Computed values

- LiBa2Cu3O6(001) (Fmmm, no. 69), outermost layer 2 Ba, subsurface 2 O and, on the other side, outermost layer 2 O, subsurface Li: DFT (r2SCAN) (remark: The ionisation energy lies outside the usual range, so it may be wrong) mean surface excess energy per unit area 0.99 J/m^2, surface LUMO depth below the bulk conduction band minimum 0.33 eV, half the trace of the mean surface stress tensor (tensile positive) -0.3 N/m
- DyMgIn(10-10) (P-62m, no. 189), outermost layer In, subsurface Dy and, on the other side, outermost layer Mg, subsurface DyMgIn: DFT (r2SCAN) mean surface excess energy per unit area 1.21 J/m^2, half the trace of the mean surface stress tensor (tensile positive) 0.7 N/m
- LaFe4Al8(100) (I4/mmm, no. 139), outermost layer Al, subsurface Al and 4 Fe and, on the other side, outermost layer LaAl4, subsurface Al: DFT (r2SCAN) mean surface excess energy per unit area 1.52 J/m^2, half the trace of the mean surface stress tensor (tensile positive) 1.3 N/m
- Y2Ru3Ir (P63/mmc), (0001) surface, ending in Ir over Y and, on the other side, ending in Y over 3 Ru: DFT (r2SCAN) mean surface excess energy per unit area 2.06 J/m^2, half the trace of the mean surface stress tensor (tensile positive) 2.9 N/m
- BaIn2Se4(001) (Fddd, no. 70), outermost layer a half layer of Ba, subsurface Se: r2SCAN+rVV10 mean surface excess energy per unit area 0.52 J/m^2, half the trace of the mean surface stress tensor (tensile positive) -0.1 N/m
- Hf3Ni4Sb4(101) (I-42m, no. 121), outermost layer Sb, subsurface Ni and, on the other side, outermost layer Ni, subsurface HfSb and Ni: DFT (r2SCAN) mean surface excess energy per unit area 1.63 J/m^2, half the trace of the mean surface stress tensor (tensile positive) 1.1 N/m
- Y10Ge3Sb3(0001) (P-62m, no. 189), outermost layer Y3Sb3, subsurface 2 Y and, on the other side, outermost layer 2 Y, subsurface Y3Ge3: DFT (r2SCAN) mean surface excess energy per unit area 1.01 J/m^2, half the trace of the mean surface stress tensor (tensile positive) 0.8 N/m
- Y10In3Sn3(10-11) (P-62m, no. 189), outermost layer Y, subsurface Y and Sn and, on the other side, outermost layer In, subsurface Y, YSn, Y, In, Y, Y and Sn: DFT (r2SCAN) mean surface excess energy per unit area 1.17 J/m^2, half the trace of the mean surface stress tensor (tensile positive) 0.7 N/m
- DyCuGe(10-12) (P6_3mc, no. 186), outermost layer Cu, subsurface Ge and 2 Dy and, on the other side, outermost layer Ge, subsurface Cu and 2 Dy: DFT (r2SCAN) mean surface excess energy per unit area 1.34 J/m^2, half the trace of the mean surface stress tensor (tensile positive) 0.8 N/m
- Ba2La3Si7(0001) (P-62m, no. 189), outermost layer La3Si3, subsurface Ba2Si4 and, on the other side, outermost layer Ba2Si4, subsurface La3Si3: DFT (r2SCAN) mean surface excess energy per unit area 0.71 J/m^2, half the trace of the mean surface stress tensor (tensile positive) 1.5 N/m
- SrAl2Ge2(10-10) (P-3m1, no. 164), outermost layer AlGe, subsurface AlGe and, on the other side, outermost layer Sr, subsurface AlGe: DFT (r2SCAN) mean surface excess energy per unit area 1.06 J/m^2, half the trace of the mean surface stress tensor (tensile positive) 0.6 N/m
- NaPrTe2(211) (Fd-3m, no. 227), outermost layer a half layer of NaPrTe2, subsurface NaPrTe2: r2SCAN+rVV10 mean surface excess energy per unit area 0.73 J/m^2, height of occupied surface states above the valence-band maximum (VBM) 0.92 eV, half the trace of the mean surface stress tensor (tensile positive) 0.0 N/m
- Ti3Sn5S12 (Pm), (001) surface, ending in S over Sn and S: r2SCAN+rVV10 mean surface excess energy per unit area 0.26 J/m^2, half the trace of the mean surface stress tensor (tensile positive) 0.2 N/m
- A15 Ta3Au(110), outermost layer Au, subsurface Ta and, on the other side, outermost layer Ta, subsurface Ta and Ta: DFT (r2SCAN) mean surface excess energy per unit area 2.70 J/m^2, half the trace of the mean surface stress tensor (tensile positive) 2.3 N/m
- AuCu3-type LaPd3(100), outermost layer LaPd, subsurface 2 Pd and, on the other side, outermost layer 2 Pd, subsurface LaPd: DFT (r2SCAN) mean surface excess energy per unit area 1.48 J/m^2, half the trace of the mean surface stress tensor (tensile positive) 1.3 N/m
- Mn3Cr2Te8(10-11) (P-3m1, no. 164), outermost layer 2 Te, subsurface Mn2Cr and, on the other side, outermost layer 2 Te, subsurface MnCr: r2SCAN+rVV10 mean surface excess energy per unit area 0.52 J/m^2, half the trace of the mean surface stress tensor (tensile positive) 0.8 N/m
- BaFeTeO6 (C2), (111) surface, ending in 2 O over Fe and, on the other side, ending in O over O and Te: DFT (r2SCAN) mean surface excess energy per unit area 0.71 J/m^2, half the trace of the mean surface stress tensor (tensile positive) 0.9 N/m
- Mn5Sn7 (I4mm), (100) surface, ending in Mn3Sn3 over 2 Sn and, on the other side, ending in 2 Sn over Mn: DFT (r2SCAN) mean surface excess energy per unit area 0.74 J/m^2, half the trace of the mean surface stress tensor (tensile positive) 1.0 N/m
- Fe2VSi (Fm-3m), (100) surface, ending in 2 Fe over VSi and, on the other side, ending in VSi over 2 Fe: DFT (r2SCAN) mean surface excess energy per unit area 2.74 J/m^2, half the trace of the mean surface stress tensor (tensile positive) 3.3 N/m
- huntite-type SmFe3(BO3)4(11-23), outermost layer O, subsurface 2 O and B and, on the other side, outermost layer O, subsurface 2 O, O and Sm: r2SCAN+U mean surface excess energy per unit area 1.05 J/m^2, height of occupied surface states above the valence-band maximum (VBM) 0.69 eV, surface LUMO depth below the bulk conduction band minimum 0.55 eV, half the trace of the mean surface stress tensor (tensile positive) 1.2 N/m
- MgHfZrPd(001) (P4mm, no. 99), outermost layer Mg, subsurface Pd and, on the other side, outermost layer Zr, subsurface Hf: DFT (r2SCAN) mean surface excess energy per unit area 1.14 J/m^2, half the trace of the mean surface stress tensor (tensile positive) 1.1 N/m
- Fe3Al9Si (P63/mmc), (10-11) surface, ending in Fe2Si over 2 Al and, on the other side, ending in 2 Al over Al: DFT (r2SCAN) mean surface excess energy per unit area 1.50 J/m^2, half the trace of the mean surface stress tensor (tensile positive) 1.7 N/m
- beta-Ti3Au (Pm-3n), (110) surface, ending in Ti over Ti and Ti and, on the other side, ending in Au over Ti: DFT (r2SCAN) mean surface excess energy per unit area 2.33 J/m^2, half the trace of the mean surface stress tensor (tensile positive) 1.9 N/m
- PuS (R-3m), (0001) surface, ending in Pu over S and, on the other side, ending in S over Pu: DFT (r2SCAN) mean surface excess energy per unit area 1.63 J/m^2, half the trace of the mean surface stress tensor (tensile positive) -0.4 N/m